Relaxed structures from a DFT study of interstitial H in AlAs (F-43m)

They can include metastable forms and reference structures, such as a clean host or a free molecule. Learned potentials proposed many of the starting structures, and made any amorphous part.

A periodic cell (Al108As108H, net moment 1 μB), relaxed in HSE06:
217
Lattice="0 0 17.0359 0 17.0361 0 -17.0361 0 0" pbc="T T T"
Al -11.36 0 0.002
Al -5.681 0.002 0.014
Al -14.199 2.839 0
Al -8.524 2.842 0.006
Al -11.36 5.68 0.001
Al -5.68 5.684 0.006
Al -0.001 5.677 -0.001
Al -14.198 8.518 0
Al -8.519 8.519 0.001
Al -11.358 11.357 0.001
Al -5.681 11.359 -0.001
Al -0.001 11.359 -0.001
Al -14.196 14.197 0.001
Al -8.517 14.193 -0.001
Al -2.837 14.195 0.009
As -15.62 1.418 1.416
As -9.941 1.42 1.423
As -4.258 1.423 1.424
As -12.778 4.259 1.42
As -7.1 4.26 1.422
As -1.421 4.255 1.416
As -15.618 7.097 1.419
As -9.938 7.098 1.42
As -4.258 7.102 1.421
As -12.778 9.937 1.42
As -7.099 9.937 1.42
As -1.419 9.938 1.419
As -15.616 12.777 1.42
As -9.938 12.776 1.42
As -4.26 12.774 1.422
As -12.778 15.616 1.421
As -7.103 15.614 1.424
As -1.417 15.618 1.422
Al -14.199 0.001 2.838
Al -8.52 0 2.842
Al -2.839 -0.001 2.84
Al -11.359 2.84 2.841
Al -5.679 2.842 2.842
Al 0 2.839 2.837
Al -14.197 5.679 2.839
Al -8.519 5.68 2.842
Al -2.839 5.678 2.836
Al -11.358 8.518 2.84
Al -5.68 8.518 2.841
Al 0 8.518 2.838
Al -14.197 11.357 2.839
Al -8.519 11.357 2.84
Al -2.839 11.356 2.84
Al -11.358 14.196 2.84
Al -5.679 14.196 2.841
Al 0.001 14.197 2.84
As -12.777 1.419 4.259
As -7.099 1.42 4.259
As -1.419 1.42 4.259
As -15.616 4.259 4.258
As -9.938 4.259 4.261
As -4.259 4.262 4.259
As -12.777 7.098 4.259
As -7.098 7.097 4.261
As -1.42 7.098 4.257
As -15.616 9.937 4.258
As -9.938 9.937 4.26
As -4.259 9.937 4.259
As -12.777 12.776 4.259
As -7.099 12.776 4.26
As -1.419 12.776 4.258
As -15.615 15.616 4.258
As -9.939 15.616 4.26
As -4.259 15.616 4.259
Al -17.034 0 5.676
Al -11.355 0.001 5.681
Al -5.679 -0.001 5.678
Al -14.195 2.84 5.677
Al -8.518 2.839 5.681
Al -2.839 2.842 5.676
Al -11.357 5.679 5.679
Al -5.679 5.677 5.682
Al 0.001 5.68 5.676
Al -14.196 8.518 5.678
Al -8.518 8.518 5.68
Al -2.838 8.519 5.677
Al -11.357 11.357 5.679
Al -5.679 11.356 5.678
Al 0.001 11.357 5.678
Al -14.196 14.196 5.678
Al -8.519 14.197 5.678
Al -2.839 14.195 5.677
As -15.613 1.42 7.095
As -9.933 1.418 7.103
As -4.26 1.423 7.094
As -12.775 4.259 7.098
As -7.097 4.255 7.103
As -1.419 4.261 7.096
As -15.616 7.098 7.098
As -9.937 7.097 7.099
As -4.26 7.102 7.097
As -12.776 9.937 7.098
As -7.099 9.938 7.099
As -1.419 9.937 7.098
As -15.616 12.776 7.098
As -9.938 12.777 7.098
As -4.258 12.774 7.096
As -12.776 15.616 7.097
As -7.101 15.618 7.096
As -1.415 15.614 7.094
Al -14.194 0 8.516
Al -8.509 0.003 8.527
Al -2.837 0.001 8.503
Al -17.03 2.842 8.512
Al -11.355 2.839 8.518
Al -5.684 2.827 8.524
Al -14.195 5.68 8.517
Al -8.517 5.677 8.519
Al -2.837 5.685 8.512
Al -11.356 8.518 8.518
Al -5.678 8.52 8.52
Al 0.001 8.519 8.517
Al -14.196 11.357 8.517
Al -8.517 11.359 8.519
Al -2.837 11.359 8.519
Al -11.358 14.197 8.517
Al -5.681 14.194 8.508
Al -0.001 14.193 8.519
As -12.777 1.42 9.937
As -1.41 1.413 9.927
As -15.614 4.26 9.936
As -9.934 4.255 9.939
As -4.263 4.265 9.927
As -12.775 7.097 9.938
As -7.097 7.098 9.938
As -1.419 7.1 9.937
As -15.616 9.937 9.937
As -9.937 9.938 9.937
As -4.259 9.941 9.939
As -12.776 12.776 9.937
As -7.098 12.78 9.938
As -1.422 12.779 9.941
As -15.612 15.614 9.933
As -9.94 15.618 9.935
As -4.251 15.612 9.913
As -7.075 1.397 9.961
Al -2.802 2.872 11.319
Al -17.022 0.002 11.355
Al -11.358 -0.001 11.357
Al -14.194 2.842 11.357
Al -8.512 2.827 11.352
Al -17.03 5.684 11.355
Al -11.354 5.677 11.357
Al -5.676 5.68 11.36
Al -14.195 8.518 11.356
Al -8.516 8.52 11.358
Al -2.839 8.521 11.357
Al -11.358 11.356 11.357
Al -5.677 11.364 11.359
Al -0.001 11.359 11.355
Al -14.195 14.196 11.357
Al -8.528 14.194 11.355
Al -2.842 14.212 11.36
Al -5.638 16.991 11.398
As -15.612 1.423 12.777
As -9.942 1.423 12.776
As -4.258 1.507 12.778
As -12.777 4.262 12.777
As -7.109 4.265 12.773
As -1.409 4.265 12.781
As -15.615 7.102 12.778
As -9.939 7.102 12.776
As -4.259 7.101 12.777
As -12.777 9.937 12.777
As -7.097 9.941 12.777
As -1.421 9.941 12.777
As -15.614 12.774 12.776
As -9.94 12.774 12.778
As -4.259 12.788 12.777
As -12.777 15.616 12.777
As -7.123 15.612 12.785
As -1.396 15.613 12.769
H -4.263 16.351 12.773
Al -14.196 -0.001 14.197
Al -8.533 0.001 14.199
Al -11.36 2.842 14.197
Al -0.006 2.828 14.202
Al -5.717 2.872 14.234
Al -14.2 5.678 14.197
Al -8.524 5.685 14.198
Al -2.842 5.68 14.194
Al -11.359 8.519 14.198
Al -5.679 8.521 14.197
Al -0.002 8.52 14.196
Al -14.196 11.356 14.197
Al -8.517 11.359 14.199
Al -2.842 11.364 14.194
Al -17.027 14.195 14.199
Al -11.359 14.195 14.197
Al -5.676 14.212 14.194
Al -2.878 16.994 14.158
As -12.777 1.42 15.617
As -7.109 1.413 15.626
As -1.441 1.398 15.594
As -15.62 4.255 15.615
As -9.94 4.261 15.617
As -4.255 4.265 15.627
As -12.779 7.098 15.616
As -7.099 7.1 15.617
As -1.421 7.098 15.615
As -15.618 9.938 15.616
As -9.938 9.937 15.617
As -4.259 9.941 15.615
As -12.778 12.776 15.617
As -7.095 12.779 15.613
As -1.42 12.78 15.616
As -15.614 15.618 15.619
As -9.942 15.614 15.621
As -4.267 15.613 15.64
Al -0.008 0.003 17.027
Al -2.834 2.828 17.03
Al -2.84 8.52 17.034

A periodic cell (Al108As108H, charge +1), relaxed in HSE06:
217
Lattice="0 0 17.0359 0 17.0361 0 -17.0361 0 0" pbc="T T T"
Al -11.36 0 0.003
Al -5.677 0.002 0.013
Al -14.19 2.842 0.007
Al -8.527 2.844 0.008
Al -2.832 2.847 0.026
Al -17.03 5.684 0.006
Al -11.357 5.682 0.004
Al -5.683 5.704 0.025
Al -14.194 8.52 0.003
Al -8.52 8.519 0.002
Al -2.836 8.524 0.007
Al -17.032 11.358 0.004
Al -11.358 11.357 0.001
Al -5.679 11.355 0.003
Al -14.196 14.195 0.002
Al -8.518 14.197 0.002
Al -2.835 14.188 0.008
Al -17.011 17.032 0.025
As -15.604 1.425 1.432
As -9.941 1.419 1.421
As -4.258 1.421 1.425
As -12.773 4.262 1.423
As -7.099 4.26 1.421
As -1.411 4.267 1.43
As -15.613 7.102 1.423
As -9.937 7.1 1.421
As -4.254 7.111 1.432
As -12.776 9.939 1.421
As -7.099 9.937 1.42
As -1.417 9.941 1.423
As -15.615 12.778 1.421
As -9.938 12.777 1.418
As -4.26 12.774 1.421
As -12.777 15.616 1.42
As -7.099 15.616 1.421
As -1.419 15.616 1.421
Al -8.522 -0.001 2.839
Al -2.836 -0.001 2.841
Al -17.03 2.842 2.846
Al -11.358 2.841 2.841
Al -5.68 2.843 2.841
Al -14.194 5.681 2.842
Al -8.52 5.681 2.84
Al -2.836 5.685 2.846
Al -17.034 8.52 2.842
Al -11.358 8.519 2.84
Al -5.681 8.523 2.844
Al -14.196 11.357 2.84
Al -8.521 11.355 2.837
Al -2.838 11.357 2.841
Al -17.034 14.195 2.84
Al -11.359 14.194 2.837
Al -5.679 14.193 2.839
Al -14.192 17.034 2.844
As -12.779 1.422 4.257
As -7.101 1.42 4.255
As -1.417 1.419 4.257
As -15.613 4.262 4.263
As -9.938 4.261 4.259
As -4.259 4.262 4.257
As -12.776 7.1 4.26
As -7.099 7.098 4.259
As -1.417 7.102 4.263
As -15.615 9.939 4.26
As -9.938 9.937 4.258
As -4.257 9.936 4.257
As -12.778 12.777 4.258
As -7.1 12.774 4.255
As -1.418 12.777 4.259
As -15.617 15.616 4.259
As -9.94 15.615 4.255
As -4.259 15.614 4.255
Al -17.033 0 5.676
Al -14.195 2.841 5.678
Al -8.519 2.841 5.672
Al -2.832 2.846 5.668
Al -17.032 5.682 5.679
Al -11.358 5.68 5.678
Al -5.679 5.681 5.676
Al -14.196 8.519 5.678
Al -8.521 8.516 5.677
Al -2.837 8.52 5.678
Al -5.684 11.346 5.667
Al -11.361 11.354 5.675
Al 0.001 11.357 5.678
Al -14.199 14.194 5.677
Al -8.526 14.189 5.669
Al -2.837 14.196 5.672
Al -11.369 17.031 5.667
Al -5.685 17.03 5.665
As -15.615 1.419 7.095
As -9.958 1.427 7.078
As -4.26 1.419 7.078
As -12.777 4.261 7.098
As -7.1 4.26 7.097
As -1.419 4.26 7.097
As -15.615 7.1 7.099
As -9.938 7.096 7.098
As -4.26 7.1 7.095
As -12.778 9.937 7.098
As -7.1 9.934 7.096
As -1.418 9.938 7.098
As -15.618 12.777 7.098
As -9.941 12.774 7.095
As -4.251 12.757 7.078
As -12.781 15.615 7.096
As -7.103 15.612 7.089
As -1.419 15.615 7.097
Al -14.198 -0.001 8.514
Al -2.836 0.018 8.49
Al -17.028 2.844 8.509
Al -11.364 2.841 8.517
Al -5.661 2.843 8.49
Al -14.196 5.681 8.516
Al -8.518 5.681 8.518
Al -2.835 5.687 8.509
Al -17.034 8.519 8.516
Al -11.359 8.516 8.515
Al -5.679 8.517 8.514
Al -8.526 11.348 8.51
Al -14.199 11.355 8.515
Al -2.837 11.351 8.517
Al -17.034 14.197 8.518
Al -11.367 14.189 8.51
Al -5.69 14.153 8.474
Al -8.562 17.025 8.474
As -12.781 1.42 9.935
As -7.149 1.447 9.887
As -1.413 1.413 9.932
As -15.615 4.26 9.937
As -9.939 4.26 9.936
As -4.266 4.266 9.932
As -12.777 7.098 9.937
As -7.099 7.099 9.937
As -1.419 7.1 9.937
As -15.616 9.937 9.937
As -9.94 9.934 9.936
As -4.259 9.934 9.935
As -12.781 12.774 9.936
As -7.103 12.768 9.933
As -1.419 12.776 9.936
As -15.615 15.616 9.937
As -9.947 15.612 9.933
As -4.231 15.565 9.887
Al -5.983 16.732 11.053
Al -2.748 2.931 11.307
Al -8.562 14.153 11.346
Al -17.023 0.002 11.359
Al -14.195 2.843 11.356
Al -8.546 2.843 11.375
Al -17.011 5.704 11.353
Al -11.36 5.681 11.357
Al -5.677 5.692 11.359
Al -14.192 8.523 11.355
Al -8.522 8.517 11.357
Al -2.836 8.52 11.356
Al -11.369 11.346 11.352
Al -5.685 11.344 11.351
Al -17.033 11.355 11.357
Al -14.198 14.193 11.357
Al -2.835 14.169 11.375
Al -11.371 17.03 11.351
H -4.917 0.765 12.119
As -15.611 1.421 12.778
As -9.958 1.419 12.776
As -12.779 4.262 12.777
As -7.104 4.266 12.77
As -1.381 4.297 12.797
As -15.604 7.111 12.782
As -9.941 7.1 12.776
As -4.258 7.103 12.778
As -12.779 9.936 12.779
As -7.101 9.934 12.777
As -1.417 9.936 12.777
As -15.615 12.774 12.776
As -9.958 12.757 12.785
As -4.26 12.757 12.776
As -12.781 15.614 12.777
As -7.149 15.565 12.805
As -1.413 15.61 12.77
As -4.028 1.651 13.008
Al -14.195 -0.001 14.2
Al -8.546 0.018 14.2
Al -17.01 2.847 14.204
Al -11.368 2.846 14.203
Al -14.19 5.685 14.199
Al -8.527 5.687 14.201
Al -2.832 5.705 14.204
Al -17.03 8.524 14.199
Al -11.358 8.52 14.198
Al -5.68 8.52 14.2
Al -2.832 11.347 14.203
Al -14.195 11.357 14.198
Al -8.519 11.351 14.199
Al -17.028 14.188 14.201
Al -11.364 14.196 14.199
Al -5.661 14.169 14.2
Al -5.729 2.931 14.288
Al -2.748 16.986 14.288
As -12.779 1.419 15.619
As -7.104 1.413 15.623
As -15.606 4.267 15.625
As -9.939 4.26 15.617
As -12.773 7.102 15.619
As -7.099 7.1 15.617
As -1.411 7.109 15.625
As -15.613 9.941 15.619
As -9.938 9.938 15.618
As -4.259 9.936 15.619
As -12.777 12.777 15.618
As -7.1 12.776 15.617
As -1.419 12.776 15.617
As -15.615 15.616 15.617
As -9.939 15.615 15.617
As -4.266 15.61 15.623
As -1.382 1.44 15.654
As -4.239 4.297 15.654

A periodic cell (Al108As108H, net moment 1 μB), relaxed in HSE06:
217
Lattice="0 0 17.0359 0 17.0361 0 -17.0361 0 0" pbc="T T T"
Al -16.992 -0.001 0.044
Al -11.358 -0.001 -0.001
Al -14.188 2.843 0.006
Al -2.829 2.85 0.014
Al -17.031 5.684 0.005
Al -11.352 5.68 0.001
Al -5.68 5.722 0.044
Al -14.194 8.52 0.001
Al -2.835 8.527 0.006
Al -5.68 11.357 -0.001
Al 0.001 11.363 0.001
As -15.589 1.429 1.447
As -9.937 1.42 1.417
As -4.257 1.422 1.418
As -12.77 4.263 1.423
As -7.1 4.26 1.42
As -1.411 4.268 1.433
As -15.612 7.102 1.424
As -9.935 7.099 1.42
As -4.25 7.125 1.447
As -12.776 9.939 1.42
As -7.099 9.937 1.417
As -1.415 9.944 1.423
As -15.616 12.78 1.42
As -9.938 12.776 1.414
As -4.259 12.777 1.417
As -12.778 15.615 1.417
As -7.097 15.617 1.415
As -1.418 15.614 1.42
Al -2.838 0 2.837
Al -17.03 2.843 2.848
Al -11.355 2.839 2.839
Al -5.679 2.84 2.837
Al -14.194 5.68 2.841
Al -8.52 5.677 2.84
Al -2.835 5.684 2.848
Al -11.358 8.517 2.838
Al -5.682 8.528 2.849
Al 0.001 8.52 2.841
Al -14.198 11.357 2.838
Al -8.522 11.354 2.833
Al -2.839 11.36 2.839
Al -11.361 14.192 2.833
Al -5.681 14.195 2.835
Al -0.002 14.195 2.84
Al -14.187 17.033 2.849
Al -8.52 17.034 2.835
As -7.102 12.771 4.25
As -9.944 15.613 4.25
As -12.779 1.423 4.257
As -7.1 1.418 4.255
As -1.419 1.419 4.258
As -15.613 4.263 4.266
As -9.938 4.259 4.259
As -4.259 4.259 4.258
As -12.776 7.099 4.26
As -7.099 7.096 4.258
As -1.415 7.101 4.266
As -15.616 9.939 4.26
As -9.939 9.935 4.256
As -4.255 9.936 4.257
As -12.78 12.776 4.256
As -1.419 12.777 4.259
As -15.619 15.615 4.258
As -4.26 15.614 4.255
Al -0.001 -0.001 5.678
Al -14.197 2.839 5.681
Al -8.52 2.837 5.675
Al -2.839 2.839 5.676
Al -11.358 5.676 5.678
Al -5.68 5.678 5.678
Al 0.001 5.68 5.684
Al -14.198 8.517 5.678
Al -8.522 8.511 5.675
Al -2.839 8.518 5.681
Al -5.686 11.341 5.662
Al -11.362 11.352 5.674
Al -0.002 11.357 5.678
Al -14.203 14.192 5.675
Al -8.528 14.187 5.664
Al -2.841 14.195 5.675
Al -11.374 17.029 5.662
Al -5.687 17.028 5.671
As -15.619 1.42 7.098
As -9.969 1.421 7.067
As -4.264 1.415 7.087
As -12.777 4.259 7.098
As -7.098 4.256 7.098
As -1.422 4.257 7.1
As -15.616 7.099 7.101
As -9.938 7.093 7.098
As -4.259 7.096 7.098
As -12.78 9.935 7.097
As -7.102 9.928 7.092
As -1.419 9.938 7.098
As -4.258 12.746 7.067
As -15.622 12.776 7.098
As -9.944 12.771 7.092
As -12.786 15.613 7.092
As -7.111 15.604 7.082
As -1.423 15.617 7.098
Al -2.853 -0.001 8.51
Al -11.361 2.837 8.516
Al -5.68 2.826 8.51
Al -0.004 2.836 8.52
Al -14.196 5.677 8.516
Al -8.517 5.675 8.518
Al -2.843 5.675 8.52
Al -11.361 8.511 8.514
Al -5.68 8.514 8.516
Al -0.002 8.518 8.516
Al -8.528 11.343 8.508
Al -14.203 11.354 8.514
Al -2.841 11.354 8.516
Al -5.693 14.145 8.466
Al -11.372 14.187 8.508
Al -0.004 14.197 8.518
Al -14.201 17.034 8.516
Al -8.57 17.022 8.466
As -12.781 1.419 9.935
As -7.174 1.416 9.862
As -1.43 1.416 9.94
As -4.263 4.249 9.94
As -15.616 4.26 9.936
As -9.938 4.256 9.938
As -12.778 7.096 9.936
As -7.097 7.094 9.939
As -1.418 7.099 9.936
As -15.619 9.937 9.936
As -9.944 9.928 9.934
As -4.26 9.933 9.935
As -12.786 12.771 9.934
As -7.111 12.761 9.925
As -1.423 12.777 9.938
As -4.262 15.541 9.862
As -15.621 15.617 9.939
As -9.954 15.604 9.925
Al -5.908 16.806 11.128
Al -11.374 11.341 11.35
Al -5.687 11.35 11.349
Al -8.57 14.145 11.343
Al -11.365 17.028 11.349
Al -0.002 0.003 11.36
Al -14.198 2.84 11.357
Al -8.526 2.826 11.356
Al -2.749 2.93 11.358
Al -16.992 5.722 11.356
Al -11.358 5.678 11.356
Al -5.676 5.676 11.36
Al -14.187 8.528 11.354
Al -8.52 8.514 11.355
Al -2.838 8.516 11.357
Al -0.001 11.357 11.356
Al -14.201 14.195 11.355
Al -2.853 14.189 11.356
H -4.954 0.725 12.083
As -15.618 1.422 12.779
As -9.948 1.414 12.772
As -7.095 4.249 12.773
As -12.777 4.259 12.776
As -1.352 4.327 12.79
As -15.589 7.125 12.786
As -9.937 7.096 12.777
As -4.257 7.097 12.779
As -12.779 9.936 12.781
As -7.101 9.933 12.776
As -1.419 9.937 12.776
As -9.969 12.746 12.778
As -15.619 12.777 12.777
As -4.264 12.766 12.772
As -7.174 15.54 12.774
As -12.781 15.614 12.776
As -1.43 15.619 12.773
As -3.924 1.754 13.112
Al -14.198 0 14.198
Al -8.526 -0.001 14.183
Al -17.022 2.85 14.207
Al -11.36 2.839 14.197
Al -14.188 5.684 14.2
Al -8.516 5.675 14.193
Al -2.829 5.692 14.207
Al -17.03 8.527 14.2
Al -11.355 8.518 14.196
Al -5.679 8.516 14.198
Al -14.197 11.36 14.196
Al -8.52 11.354 14.195
Al -2.839 11.355 14.197
Al -11.361 14.195 14.195
Al -5.68 14.189 14.183
Al -0.004 14.199 14.193
Al -2.748 0.001 14.287
Al -5.677 2.93 14.287
As -12.777 1.419 15.617
As -7.095 1.416 15.606
As -15.603 4.268 15.625
As -9.936 4.257 15.614
As -12.77 7.101 15.62
As -7.1 7.099 15.618
As -1.411 7.111 15.625
As -15.613 9.944 15.62
As -9.938 9.938 15.616
As -4.259 9.937 15.616
As -12.777 12.777 15.616
As -7.098 12.777 15.613
As -1.422 12.779 15.614
As -15.616 15.615 15.618
As -9.938 15.617 15.613
As -4.263 15.619 15.606
As -1.351 1.432 15.684
As -4.246 4.327 15.684
Al -5.676 0.003 17.034
Al -8.516 2.836 17.032
Al -8.52 8.518 17.034
Al -11.358 11.357 17.033
Al -14.196 14.195 17.034
Al -8.517 14.197 17.032
Al -2.843 14.199 17.032

A periodic cell (Al108As108H, charge +1), relaxed in HSE06:
217
Lattice="0 0 17.0359 0 17.0361 0 -17.0361 0 0" pbc="T T T"
Al -5.686 0.011 0.025
Al -8.529 2.837 0.006
Al -2.86 2.837 0.025
Al -11.361 5.674 -0.001
Al -5.686 5.68 0.006
Al -14.198 8.509 0
Al -8.523 8.512 -0.001
Al -2.842 8.511 0
Al -17.031 11.342 0.005
Al -11.358 11.349 0
Al -2.831 14.146 0.041
Al -14.19 14.182 0.005
Al -16.995 17.018 0.041
Al -11.36 17.029 0
As -15.599 1.421 1.437
As -9.942 1.412 1.419
As -4.261 1.412 1.437
As -12.78 4.254 1.417
As -7.102 4.253 1.418
As -1.421 4.253 1.418
As -15.619 7.09 1.416
As -9.942 7.093 1.416
As -4.261 7.094 1.419
As -12.779 9.931 1.417
As -7.103 9.931 1.417
As -1.421 9.927 1.419
As -15.616 12.768 1.42
As -9.939 12.771 1.416
As -4.27 12.75 1.437
As -12.776 15.608 1.419
As -7.102 15.608 1.418
As -1.418 15.605 1.425
Al -11.362 2.835 2.836
Al -5.689 2.84 2.847
Al -0.002 2.835 2.843
Al -14.199 5.673 2.837
Al -8.525 5.676 2.836
Al -2.843 5.675 2.839
Al -11.361 8.512 2.837
Al -5.684 8.513 2.836
Al 0 8.509 2.838
Al -14.197 11.348 2.839
Al -2.837 11.339 2.848
Al -8.522 11.35 2.837
Al -17.031 14.182 2.845
Al -11.358 14.187 2.838
Al -5.684 14.19 2.843
Al -14.188 17.024 2.848
Al -8.524 17.03 2.839
Al -2.836 17.024 2.85
As -12.778 1.416 4.258
As -7.104 1.413 4.257
As -1.42 1.413 4.259
As -15.619 4.254 4.256
As -9.944 4.256 4.252
As -4.262 4.255 4.257
As -12.781 7.093 4.255
As -7.105 7.095 4.252
As -1.422 7.092 4.256
As -15.619 9.931 4.257
As -9.942 9.933 4.255
As -4.264 9.929 4.258
As -12.779 12.77 4.257
As -7.103 12.77 4.256
As -1.421 12.768 4.26
As -15.617 15.608 4.26
As -9.941 15.609 4.256
As -4.262 15.607 4.259
Al -14.199 2.835 5.674
Al -8.528 2.836 5.669
Al -2.841 2.836 5.674
Al -11.363 5.675 5.673
Al -5.685 5.679 5.669
Al -0.001 5.674 5.675
Al -14.199 8.512 5.675
Al -8.524 8.514 5.673
Al -2.84 8.516 5.671
Al 0 11.349 5.678
Al -11.361 11.35 5.675
Al -5.684 11.351 5.674
Al -14.198 14.187 5.678
Al -8.523 14.188 5.675
Al -2.842 14.187 5.676
Al -11.365 17.027 5.671
Al -5.685 17.028 5.674
Al 0.001 17.029 5.676
As -15.617 1.412 7.094
As -9.953 1.418 7.083
As -4.263 1.414 7.09
As -12.784 4.256 7.092
As -7.11 4.261 7.084
As -1.422 4.253 7.094
As -15.62 7.093 7.094
As -9.944 7.095 7.092
As -4.267 7.104 7.083
As -12.781 9.933 7.094
As -7.105 9.935 7.092
As -1.422 9.931 7.095
As -15.619 12.771 7.097
As -9.942 12.771 7.094
As -4.261 12.768 7.093
As -12.78 15.609 7.095
As -7.102 15.609 7.094
As -1.422 15.609 7.094
Al -17.03 2.837 8.507
Al -11.367 2.836 8.508
Al -5.689 2.84 8.489
Al -14.2 5.676 8.511
Al -8.527 5.678 8.509
Al -2.838 5.697 8.49
Al -11.363 8.514 8.512
Al -5.685 8.518 8.508
Al -0.001 8.513 8.513
Al -2.842 11.348 8.512
Al -14.199 11.35 8.514
Al -8.525 11.351 8.511
Al -11.361 14.188 8.513
Al -5.686 14.181 8.507
Al -0.003 14.19 8.513
Al -14.197 17.03 8.512
Al -8.546 17.025 8.49
Al -2.844 17.031 8.502
As -12.778 1.413 9.932
As -7.139 1.433 9.896
As -1.417 1.406 9.928
As -15.618 4.253 9.934
As -9.951 4.261 9.926
As -4.282 4.291 9.896
As -12.784 7.095 9.931
As -7.11 7.103 9.926
As -1.422 7.093 9.934
As -15.619 9.931 9.933
As -9.944 9.935 9.931
As -4.262 9.93 9.932
As -12.78 12.77 9.933
As -7.102 12.769 9.934
As -1.421 12.769 9.934
As -15.618 15.609 9.934
As -9.942 15.609 9.934
As -4.255 15.604 9.928
Al -14.189 2.84 11.347
Al -8.546 2.84 11.347
Al -2.792 2.924 11.263
Al -17.03 5.68 11.35
Al -5.689 5.698 11.347
Al -5.689 11.34 11.347
Al -5.773 16.979 11.263
Al -17.011 0.011 11.35
Al -11.367 5.679 11.351
Al -14.2 8.513 11.352
Al -8.528 8.518 11.351
Al -2.841 8.513 11.351
Al -0.002 11.345 11.352
Al -11.362 11.351 11.352
Al -14.193 14.19 11.352
Al -8.529 14.181 11.35
Al -2.86 14.162 11.35
Al -11.362 17.028 11.351
As -4.492 1.644 12.543
As -1.372 15.559 12.746
As -15.599 1.412 12.775
As -9.946 1.414 12.773
As -12.778 4.255 12.774
As -7.139 4.29 12.754
As -1.417 4.259 12.78
As -15.617 7.093 12.775
As -9.953 7.104 12.769
As -4.263 7.097 12.773
As -12.778 9.929 12.771
As -7.104 9.93 12.774
As -1.42 9.928 12.774
As -15.599 12.75 12.766
As -9.942 12.768 12.775
As -4.261 12.75 12.775
As -12.777 15.607 12.774
As -7.108 15.604 12.781
H -3.602 0.756 13.427
Al -17.011 2.837 14.176
Al -11.362 2.836 14.195
Al -5.772 2.924 14.244
Al -14.197 5.675 14.193
Al -8.546 5.697 14.198
Al -2.844 5.685 14.192
Al -11.365 8.516 14.196
Al -5.685 8.513 14.195
Al 0.001 8.511 14.194
Al -14.188 11.339 14.199
Al -8.524 11.348 14.193
Al -2.836 11.338 14.199
Al -16.995 14.146 14.205
Al -11.36 14.187 14.194
Al -5.685 14.162 14.176
Al -14.186 17.024 14.199
Al -8.534 17.031 14.192
Al -2.539 16.726 14.498
As -12.777 1.413 15.616
As -7.108 1.406 15.619
As -15.618 4.253 15.614
As -9.942 4.253 15.614
As -4.255 4.259 15.619
As -12.78 7.092 15.614
As -7.102 7.093 15.614
As -1.422 7.093 15.614
As -15.617 9.927 15.615
As -9.941 9.931 15.614
As -4.262 9.928 15.616
As -12.776 12.768 15.615
As -7.102 12.769 15.615
As -1.418 12.762 15.618
As -15.611 15.605 15.618
As -9.942 15.609 15.614
As -1.372 1.441 15.664
As -4.29 15.559 15.664
Al -14.193 2.835 17.033
Al -0.003 5.674 17.033
Al -5.684 11.345 17.033
Al -8.523 14.19 17.033
